Computed values

DD-RSH-CAM run on Si2CN4 (space group Aea2), Bi atom occupying a C lattice site (remark: this charge state isn't settled) finished: distance from the Bi atom to its nearest neighbour, N (charge -2) = 2.03 Å, displacement of the Bi atom from the lattice site (charge -2) = 1.31 Å, distance from the Bi atom to its nearest neighbour, N (charge -3) = 2.01 Å, displacement of the Bi atom from the lattice site (charge -3) = 1.04 Å
rev-vdW-DF2 run on atomic O adsorbed on Rh(211) precovered with 1.7 (EtCp) per nm², 1.78 nm² cell (remark: this method missed its lab check on clean surfaces; the clean surface's cell may differ in width) finished: change in adsorption energy from the clean surface (positive if weaker) = -0.16 eV
HISS run on interstitial O in amorphous Ga2O3, at a site where it rests at charge 0 as a peroxide ion, with O bonded to Ga at 1.97 Å, Ga at 1.98 Å, and O bonded to Ga at 1.94 Å, Ga at 1.95 Å (remark: a learned potential made the glass; not checked against measurements, and a related check on crystals missed; a single hole may be bound too weakly; one site in one model; includes a lasting rearrangement of the glass) finished: effective correlation energy U = -0.98 eV
HSE06 on r²SCAN geometries run on Ga-Zn-O in the amorphous phase (Ga:Zn at. ratio 2:1), Zn atom (bonded to 4 O; 3.91 Å from the defect) at an O vacancy (charge 0; the missing O was bonded to 2 Ga and 1 Zn; nearest metals Zn at 1.6 Å, Ga at 1.7 Å, Ga at 2.4 Å, Ga at 3.1 Å and Ga at 3.2 Å) (remark: such values missed their lab check; a learned potential made the glass) finished: quadrupole coupling C_Q of ⁶⁷Zn = -25.0 MHz
LAK on r²SCAN geometries run on In-Ga-O in the amorphous phase (In:Ga at. ratio 2:1), In atom (bonded to 5 O; to 6 O without the defect; 2.71 Å from the defect) at an O vacancy holding two H (charge +2; as one H on metal and a hydroxyl; the missing O was bonded to 2 In and 2 Ga; nearest metals Ga at 1.8 Å, Ga at 1.9 Å, In at 2.7 Å, In at 3.2 Å and Ga at 3.5 Å) (remark: such values missed their lab check, which had only other elements; a learned potential made the glass; includes a lasting rearrangement of the glass; the sign means little, as η is near 1) finished: quadrupole coupling C_Q of ¹¹⁵In = -197 MHz
DFT-HSE06 run on amorphous HfO2/amorphous Al2O3 heterostructure, Hf atom (bonded to 8 O at 2.06 to 2.54 Å; 2.7 Å from the defect's centre; 3.0 Å into the amorphous HfO2 from the interface) at interstitial H (charge +1; 1.9 Å into the amorphous HfO2 from the interface) in a stack (remark: one small model of the interface; includes a wider rearrangement of the stack) finished: intrinsic-atomic-orbital (IAO) charge of Hf (ground state) = 1.53 e
HSE06+D3(BJ) run on a Se vacancy with added NH near the interface of amorphous HfO2 on monolayer WSe2, 1.6 Å into the monolayer WSe2 from interface 1 (remark: one site in one model; shallow levels aren't counted; the passivant doesn't stay bonded at the defect) finished: stable charge with the Fermi level at the VBM of monolayer WSe2 = 0.00 e, stable charge with the Fermi level at the CBM of monolayer WSe2 = -2 e
HSE06 on r²SCAN+rVV10 geometries run on Hf0.5Zr0.5O2:Ce (6.25 cat%) in the monoclinic P21/c phase, Hf15Zr15Ce2O64 SQS supercell, one configuration, matched to the polar phase's (001) plane at +3% biaxial strain, own lowest-energy orientation (remark: not checked against measurements) finished: energy relative to the polar Pca21 film = -115.0 meV per formula unit
HSE06-D3(BJ)//r²SCAN+rVV10 run on (101) surface of α-cristobalite SiO2 with a single-silanol density of 4.9 nm⁻², etch step (*NH)2(*O)SiF + HF(g) + NH3(g) → (*NH)2SiF2 + *OH + NH3(g) (HF breaking the Si-O back bond, with NH3 as the proton's relay; NH in place of two of the site's O neighbours), A_cell = 1.63 nm² (remark: the saddle covers only a later part of the step) finished: calculated gap of the thin slab with its surface states (at the transition state) = 6.09 eV
PBEsol at r²SCAN's lattice run on anatase TiO2 (space group I4_1/amd), F-N pair (F_O–N_O), charge 0, Cs symmetry, atom: the defect's N, with 3 Ti as neighbours finished: single-atom (Einstein) wavenumber (stiffest axis, with all other atoms held) = 739 cm-1
ωB97M-V//ωB97X-D3(BJ) run on gaseous Rh(acac)Cl2, acac: acetylacetonate finished: ground-state spin multiplicity = 3
r²SCAN+rVV10 run on a single W adatom on Cu(100) with Ta in a quarter of its top layer (remark: a lower site may have been missed; the adatom is metastable, as it's lower once it enters or rearranges the surface; the adatom is partly embedded, or the surface buckles under it; the added element's arrangement is assumed) finished: distance to the nearest Ta atom (at its lowest site) = 2.35 Å, height above the clean surface's outermost atom (at its lowest site) = 1.19 Å, Bader charge (at its lowest site) = 0.05 e, magnitude of its Hirshfeld spin moment (at its lowest site) = 0.00 μB